Simulation summary

compound  symmetry  case  method  remark  result
Y2ZrCo2  Immm  -  HSE06  -  density of states within about 0.2 eV of the Fermi energy 0.581 states/eV per atom
L10 AuCu  P4/mmm  Hg substituting for Au, 1 in 16  GAM  doubtful: it relaxed to a cell whose proportions differ from the given one's by over 8%  density of states within about 0.4 eV of the Fermi energy 0.283 states/eV per atom
Pb$_3$SnSSe$_3$(010) surface  Cm  6.4 Å film  PET-OMat-S (machine-learned potential)  -  E$_{surf}$ 0.39 J/m²
Fe$_9$Al$_2$Ga  P$\bar{3}$m1  -  r²SCAN  -  Poisson's ratio (Hill) 0.378; v$_L$ (polycrystal) 5.656 km s⁻¹; S-wave velocity of the polycrystalline material 2.505 km s⁻¹; elastic-constant Debye temperature T$_D$ 366.7 K
CsBe$_2$I$_5$  C2  Br-on-I substitution (site 1 of 3), 1 in 20  HSE06  -  substitutional energy -0.59 eV
MoNiAu2  P4mm  Ag substituting for Au (next to 8 Au and 4 Mo), 1 in 16  PBEsol  doubtful: the cells may differ in a second way, such as a distortion that only some of them made, so their differences needn't come from the stated change  density of states within about 0.4 eV of the Fermi energy 0.673 states/eV per atom
Y2HfP3  P-3m1  Sr substituting for Y, 1 in 8  MS-B86bl  -  density of states within about 0.4 eV of the Fermi energy 0.212 states/eV per atom
Co$_2$FeAl  Fm$\bar{3}$m  Zn-on-Co substitution, 1 in 16  BEEF-vdW  -  density of states within about 0.4 eV of the Fermi energy 0.453 states/eV per atom; spin polarisation of the electronic states near the Fermi level -12.10 %; maximum spin magnetic moment on a single atom 2.762 Bohr magnetons
YFe4P11Se  Cm  -  PBEsol  doubtful: the average over energy may be far from the value at the Fermi level itself, and can even change the other way  density of states within about 0.4 eV of the Fermi energy 0.127 states/eV per atom
Al5As3Sb2  Cm  (010) surface, 8.3 Å film  MS2  doubtful: it includes the strain energy of another functional's geometry  E$_{surf}$ 0.75 J/m²
La$_2$Y$_4$Sn$_3$O$_2$  I4/mmm  -  r²SCAN  -  a-axis lattice constant 4.700 Å; lattice constant c 25.70 Å
Ti$_2$RhNiSb$_2$(11$\bar{2}$0) surface  R3m  6.3 Å film  LDA  -  workfunction 4.20 eV
Sc$_4$NS  C2/m  -  BEEF-vdW  -  density of states within about 0.2 eV of the Fermi energy 0.618 states/eV per atom
Ti$_4$VN$_4$  I4/m  -  r²SCAN  -  a-axis lattice constant 6.564 Å; lattice constant c 4.250 Å; D$_{calc}$ 5.413 g/cm^3; mean nearest-neighbor separation 2.028 Å; shortest nearest-neighbor distance 2.025 Å
K$_2$AuBr$_4$  P4/mmm  -  PBEsol+D3(BJ)  -  density of states within about 0.4 eV of the Fermi energy 0.307 states/eV per atom
Fe$_2$Pt$_3$(100) surface  Fdd2  6.9 Å film  HSEsol  -  density of states within about 0.2 eV of the Fermi energy 0.275 states/eV per atom; spin polarisation of the electronic states near the Fermi level -29.11 %; maximum spin magnetic moment on a single atom 3.657 Bohr magnetons
2H-TaSe$_2$  -  Mg-on-Ta substitution, 1 in 8  rVV10  doubtful: the cell may not be fully relaxed  substitutional energy 1.19 eV
TiMo6Al  Pm-3  Si substituting for Al, 1 in 4  r²SCAN  -  a-axis lattice constant 4.982 Å; ⟨d$_{NN}$⟩ (dopant site, 12-fold coordination) 2.758 Å; lattice volume change on a per-atom basis -0.423 %
HfPtSi  Pnma  -  PET-OMAD-S (machine-learned potential)  -  heat of formation -1.17 eV/atom
KZnP(11$\bar{2}$0) surface  P6$_3$/mmc  8.1 Å film  HSE06  -  computed lowest direct bandgap 2.070 eV
Ti$_2$Sn  P6$_3$/mmc  Al-on-Sn substitution, 1 in 12  r²SCAN  doubtful: the average over energy may be far from the value at the Fermi level itself, and can even change the other way  density of states within about 0.4 eV of the Fermi energy 0.791 states/eV per atom
In$_4$GaAl$_2$As$_7$  P1  -  HSE06  -  computed largest eigenvalue gap in the neighborhood of the Fermi level 1.157 eV; computed HOMO-LUMO gap 1.157 eV
Cs2KRbTe6  Cm  -  PBEsol  -  average volume per atom 40.3 A^3/atom
Hg$_3$Zn$_3$SeTe$_5$  Pm  Ga-on-Hg substitution (site 3 of 3), 1 in 6  r²SCAN  -  a-axis lattice constant 6.274 Å; unit-cell edge length b 4.435 Å; lattice constant c 13.25 Å; ⟨d$_{NN}$⟩ (dopant site, 4-fold coordination) 2.717 Å; lattice volume change on a per-atom basis -0.187 %
CrIr$_2$(001) surface  Cmcm  4.2 Å film  HSE06  -  density of states within about 0.2 eV of the Fermi energy 0.819 states/eV per atom
ordered HfSn$_{0.5}$Ge$_{0.5}$O$_4$  Cmm2  neutral Sn-on-Ge antisite defect, 48-atom cell, from the pure elements  PBEsol  -  defect formation energy -0.13 eV
Nb$_2$MoZn(110) surface  P4/mmm  9.2 Å film  HSE06  doubtful: it includes the strain energy of another functional's geometry  E$_{surf}$ 2.41 J/m²
ScNbFeSiGe  Cm  -  MACE-MPA-0 (machine-learned potential)  -  bulk elastic modulus 139 GPa
Sn2SSe3  P2/m  sheet, 1 layer  PET-OMAD-S+D3(BJ) (machine-learned potential)  -  cleaving energy 0.56 J/m²
Hf$_2$Pt$_2$GaBi  I$\bar{4}$2d  -  r²SCAN  -  a-axis lattice constant 6.331 Å; lattice constant c 12.60 Å; D$_{calc}$ 13.50 g/cm^3; mean nearest-neighbor separation 2.672 Å; shortest nearest-neighbor distance 2.640 Å
Nb$_2$Mo$_2$CN$_3$  P2/m  -  r²SCAN  -  density of states within about 0.4 eV of the Fermi energy 0.259 states/eV per atom
Be$_2$Zn$_3$SSe$_4$(010) surface  Cm  5.7 Å film  WC  -  computed electronic band gap 2.25 eV